DFT (r2SCAN) gives the (1 0 1) Al5Pt4Rh surface in P4/m, tetragonal (t_film = 8.5 Å) a calculated energy gap of 0.00 eV.
SG4 predicts that Sc4RbCs3S8 in R3m, rhombohedral has a calculated energy gap of 1.68 eV.
AM05 predicts that the (10-11) Pt4Rh surface in R-3m, rhombohedral (t_film = 9.5 Å) has a calculated energy gap of 0.00 eV.
hybrid DFT (HSE06) gives the (1 1 0) GaAuZr surface in F-43m, cubic (t_film = 8.8 Å) a calculated energy gap of 0.00 eV.